Calculated properties

Compound & Symmetry & System & Theory & Remark & Result \\
\hline
thermal ALD of Ni2Al3 on Al-terminated Ni2Al3(10-11) from Ni(iPr-amd)2, then AlCl3, then H2 & - & doses: 10 Pa for 2 s then 100 Pa for 10 s then 100 Pa for 10 s, with 5 s purges, iPr-amd: N,N'-diisopropylacetamidinate & a mean-field microkinetic model on r2SCAN+rVV10//rev-vdW-DF2 (worse than guessing on published processes) & this model missed its lab check; the precursor already loosens a ligand as it lands; the model has no sink for the precursor's carbon, so any that stays limits growth; saturation is unsure, as dense layers rebuild the surface; no growth of Ni2Al3, with solid AlN favoured; that may be false, as this functional puts deposition too far uphill & net per-cycle Al growth at 100 °C 0.00 atoms/nm²; net per-cycle Ni growth at 100 °C 0.0076 atoms/nm²; net per-cycle Al growth at 200 °C 0.00 atoms/nm²; net per-cycle Ni growth at 200 °C 0.00 atoms/nm²; net per-cycle Al growth at 300 °C 0.00 atoms/nm²; net per-cycle Ni growth at 300 °C 0.00 atoms/nm² \\
polar orthorhombic (Pca21) ZrO2 with Al on 3.12% of the cation sites and V on 3.12% of the cation sites & - & stress-free, one quasi-random Zr30AlVO64 cell, uniform polarization reversal with the polar and spacer layers swapping roles & DFT-LDA & the same calculation in r2SCAN+rVV10 missed its lab check; real films switch at far lower fields & ideal coercive field from the steepest point of the switching energy profile, forward 6.9 MV/cm; theoretical intrinsic coercivity from the steepest slope of the polarization-reversal path, backward 6.5 MV/cm \\
Ge(SiH$_{3}$)$_{2}$(OH)-GeH$_{3}$ as a SiGe cluster model, Ge-Ge bond oxidized by CH3CO3H(aq) & - & oxidation in a single elementary step, 1 molar etchant, 3 more waters included explicitly & ωB97M-V/SMD//B3LYP-D4 & this method missed its lab check & ΔG‡ (separated-reactant reference), 2 Ge-O bonds form while Ge-Ge and O-O break and H transfers, 25 °C 123.8 kJ mol⁻¹ \\
gaseous W(PF3)3 & - & name: tris(trifluorophosphine)tungsten & G0W0@ωB97X-D3(BJ)//ωB97X-D3(BJ) & not checked against measurements & negative of the energy of occupied level 7 relative to vacuum, counted from the highest, degenerate levels grouped 16.0 eV; negative of the energy of occupied level 8 relative to vacuum, counted from the highest, degenerate levels grouped 16.9 eV; negative of the energy of occupied level 9 relative to vacuum, counted from the highest, degenerate levels grouped 17.9 eV; negative of the energy of occupied level 10 relative to vacuum, counted from the highest, degenerate levels grouped 18.8 eV; negative of the energy of occupied level 11 relative to vacuum, counted from the highest, degenerate levels grouped 18.8 eV; negative of the energy of occupied level 12 relative to vacuum, counted from the highest, degenerate levels grouped 21.9 eV \\
monoclinic HfO$_{2}$ & - & S-F pair (S$_{\mathrm{O}}$–F$_{\mathrm{O}}$), charge 0, spin 1/2, on the O site with 3 Hf at a mean 2.08 Å and the O site with 3 Hf at a mean 2.08 Å, about C1 symmetry, nucleus: O with 4 Hf at 2.12 to 2.28 Å, 2.14 Å from the atom with the most spin & hybrid DFT (HSE06) & this charge is never the stable one & a$_{iso}$(¹⁷O) 0.03 MHz; ¹⁷O dipolar hyperfine coupling T (A∥ = a$_{iso}$ + 2T) -7.04 MHz; ¹⁷O quadrupolar coupling constant C$_{Q}$ -0.45 MHz; η 0.87; net spin within the atom's Voronoi cell 0.082 electrons; p-projected spin magnetization within the atom's PAW sphere 0.017 electrons \\
Ti at the Σ3 symmetric tilt GB (coherent twin, plane (112), axis [1-10]) in bcc W & - & substitutional (W replaced), solute loading 2.71 atoms per nm² & PBEsol + Landauer transport & the same calculation in r2SCAN missed its lab check on pure metals' clean boundaries; the solute hardly binds there; the solute's site lies off the boundary plane; may not be converged & additional specific resistance due to the solute 0.114 fΩ m²; ASR (area-specific resistance) 1.08 fΩ m²; average electron reflection coefficient 49.8 %; G/A (Landauer) 0.4622 ×10¹⁵ S/m² \\
reaction TiCpCl3* → Ti(cyclo[CCHCHCHCH])Cl3* + H* on Si-terminated C54-TiSi2(111) precovered with 8.8 Si per nm² & - & A = 1.36 nm² & RPBE//rev-vdW-DF2 & the barrier may be far too high, as the top wasn't joined to the reactant; no saddle, as the path falls straight to the products; the reactant is unbound in this method, so this means little & maximum energy along the proposed reaction path, relative to the adsorbed reactant 1.42 eV \\
β-Si$_{3}$N$_{4}$(0001) (NH$_{2}$: 6.0 nm⁻², NH: 6.0 nm⁻²) & - & band of the bend of NH bonded to two Si (mixed with the bend of CH bonded to two C and Ru; 2 modes per cell) at the reacting site after the step N-H* + Ru(EtCp)(dmpd) → N-Ru(EtCp)* + Hdmpd (dmpd = 2,4-dimethylpentadienyl), simulation cell of 1.5 nm² & DFT (PBEsol) & such values missed their lab check in r2SCAN+rVV10; the product may have lower forms & harmonic band position averaged over modes with intensities as weights 1174 1/cm \\
Ge (Fd-3m) with Ti on 3.12% of the Ge sites (1.4×10²¹ cm⁻³) & - & periodic array of neutral dopants, at the undoped r2SCAN lattice, no spin-orbit coupling, conduction band edge taken at L & HSE06 on r2SCAN geometries & not checked against measurements & first moment of the lowest Ti d conduction-band level above the VBM 1.54 eV; lower edge of the lowest Ti d band in the conduction band relative to the VBM 1.10 eV; upper edge of the lowest Ti d-derived band in the conduction band, above the VBM 1.89 eV; occupation of the lowest conduction-band Ti d level 0.0 %; fraction on Ti of the lowest Ti d level in the conduction band 56 % \\
freestanding HfO$_{2}$ membrane with (001) faces and 6 cation layers, derived from the antipolar orthorhombic Pbca polymorph & - & Miller indices referred to the 10.0 × 5.2 × 5.0 Å cell, unpassivated, 1 Si_Hf per 52 Å² surface cell, dopants in the middle layers & PBEsol on r2SCAN+rVV10 geometries & not checked against measurements & energy to dissolve Si, consuming low cristobalite and producing monoclinic HfO$_{2}$ 2.004 eV per Si; absolute difference in vacuum-level step between the doped and undoped films 0.08 eV \\
α-quartz GeO$_{2}$ & - & interstitial H atom (H$_{\mathrm{i}}$), charge +1, C1 symmetry, local vibrational mode: the 3rd highest of 3, a bend or wag of H across its bond to O, in a phonon gap & RPBE at r2SCAN's lattice & its lab check passed, but had no case like this & harmonic vibrational wavenumber 696 1/cm \\
O interstitial near the interfaces of HfO$_{2}$ on SiO$_{2}$ on Si(110) & - & 0.0 Å inside amorphous SiO$_{2}$ from interface 1 between SiO$_{2}$ and the upper (110) surface of Si, coordinated by 2 Si (q = +2) or 2 Si (q = 0) & HISS & one site in one model; shallow levels aren't counted & stable defect charge state q from VBM to CBM of Si 0.00 e \\
diffusion of the pair of substitutional Mn and a vacancy on Si sites in bulk fluorite NiSi2 & - & - & DFT (PBEsol) & not checked against measurements & energy barrier for migration 1.28 eV \\
tetragonal polymorph of HfO$_{2}$ (P42/nmc) with 6.25% of its cation sites taken by Y and 6.25% by Ta & - & -2% biaxial strain relative to the polar phase's (001) plane, lowest-energy orientation for this phase, one Hf$_{28}$Y$_{2}$Ta$_{2}$O$_{64}$ SQS cell & HSE06 on r2SCAN+rVV10 geometries & the same calculation in r2SCAN+rVV10 missed its lab check; the tetragonal cell is distorted, and is tetragonal only on average & energy relative to the polar orthorhombic Pca2_1 film 25.3 meV per formula unit \\
zincite (ZnO) & - & Zn-S pair (Zn$_{\mathrm{i}}$–S$_{\mathrm{O}}$), charge-state-specific ground-state geometry & hybrid DFT (HSE06) & not checked against measurements & lowest of the three principal elastic dipole components, charge +2, Fermi level pinned to the VBM (positive = lattice dilation) 22.6 eV; median eigenvalue of P$_{ij}$ for q = +2 and E$_{F}$ = E$_{v}$ (positive = lattice expansion) 24.9 eV; maximum eigenvalue of the elastic dipole tensor P$_{ij}$ for q = +2 and E$_{F}$ = E$_{VBM}$ (positive = expansive) 25.4 eV \\
a-GaZnO (Ga:Zn = 5:1) & - & Ga atom (bonded to 4 O; 2.88 Å from the defect) at interstitial H (charge -1; as H on metal; nearest metals Ga at 1.6 Å, Ga at 1.6 Å, Ga at 2.9 Å, Ga at 3.0 Å and Ga at 3.3 Å) & DFT (r2SCAN) & not checked against measurements; a learned potential made the glass; usually not the lowest form at this charge; without the cell's charged background, about 0.2 eV higher per unit of positive charge; with the core hole its sign may differ & ΔE$_{B}$(Ga 1s, initial state) with respect to the pristine-film Ga average 0.06 eV; Ga 1s binding energy shift in the initial-state approximation, relative to the same atom without the defect -0.13 eV \\
solid Hf(C14H25N2)2(NMe2)2 (C14H25N2 has SMILES CC(=NC1CCCCC1)[N-]C1CCCCC1) & - & molecular solid, space group: P21/c, formula units per primitive cell: 4, packing: hypothetical, from the Zr analog & rev-vdW-DF2 & - & average Hf-N bond distance 2.204 angstrom; shortest intermolecular d(H···H) 2.00 angstrom; minimum intermolecular C–H distance 2.81 angstrom; shortest intermolecular d(C···C) 3.68 angstrom \\
zinc-blende AlAs & F-43m, no. 216 & vacancy-Te pair (V$_{\mathrm{As}}$–Te$_{\mathrm{As}}$), charge 0, atom: Te with 4 Al at 2.67 to 3.10 Å, part of the defect & HSE06 ΔSCF on r2SCAN geometries & such values missed their lab check, which had only other elements; one k-point can split like atoms by about 0.3 eV & Te 3d BE shift referenced to the tellurium-on-arsenic defect with charge +1 -0.56 eV \\
a-InZnO (In:Zn = 1:5) & - & O atom (bonded to 4 Zn; 3.41 Å from the defect) (the higher in coupling of 2 such) at interstitial H (charge +1; as a hydroxyl; nearest metals Zn at 2.2 Å, Zn at 2.4 Å, Zn at 2.6 Å, Zn at 2.7 Å and In at 2.8 Å) & HSE06 on r2SCAN geometries & such values missed their lab check; a learned potential made the glass & NQCC C_Q for ¹⁷O 3.20 MHz \\
clean p(2×2)-reconstructed Ge(100) surface with asymmetric (buckled) dimers after uptake of 1.6 I atoms/nm² & - & cell area 1.28 nm² & rev-vdW-DF2//r2SCAN+rVV10 & r2SCAN+rVV10 missed its lab check on level shifts & modification-induced vacuum level shift, measured against the potential deep inside the slab 0.39 eV \\
diamond cubic Si & - & O-Au pair (O$_{\mathrm{i}}$–Au$_{\mathrm{Si}}$), N↑ − N↓ equivalent to 0 μB at q = +1 and 1 μB at q = 0 & hybrid DFT (HSE06) & such values missed their lab check & PL band width W(0 K) for electron capture by the +1 state 0.11 eV; spectral width of the emission at T = 0 K (h⁺ capture, initial q = 0) 0.10 eV \\
(001) SnF$_{4}$ surface & - & reaction Sn* + 4 F* + 2 Htfac(g) → Sn vacancy + SnF2(tfac)2(g) + 2 HF(g) (tfac = trifluoroacetylacetonate) at a top Sn atom (originally bonded to 6 F), cell area 1.65 nm² & RPBE//r2SCAN+rVV10 & r2SCAN+rVV10 missed its lab check on which materials etch & overall reaction energy, normalized per atom removed 1.47 eV \\
a shorted capacitor of wurtzite Al0.67Sc0.33N (0001) between Pt(111) electrodes & - & 8 cation planes thick, ordered alloy with zigzag chains of the rarer cation, fcc Pt strained to fit the film, abrupt single-domain model, polarized from bottom to top, with one added N atom in the layer of cation plane 4 from the bottom, one per 55 Å², neutral cell, planes counted from the interface that the polarization points away from & r2SCAN+rVV10 & not checked against measurements & layer-resolved defect-induced band shift vs. E$_{F}$ (cation layer 7) 0.12 eV; layer-resolved defect-induced band shift vs. E$_{F}$ (cation layer 8) 0.05 eV \\
α-cristobalite SiO2(101) with 4.9 single silanols per nm² & - & band of the rock of CH3 bonded to Mo (mixed with the Mo-C stretch of CH3 bonded to Mo; the lower in wavenumber of 2 such; one mode per cell) at the reacting site after the step O-MoCl4* + AlMe3 → O-MoMeCl3* + AlMe2Cl (earlier: MoCl5 binds at O-H and loses Cl as HCl), 1.6 nm² cell & rev-vdW-DF2 & not checked against measurements; the product may have lower forms & per-cell infrared absorption intensity for light polarized normal to the surface 4.0 km/mol \\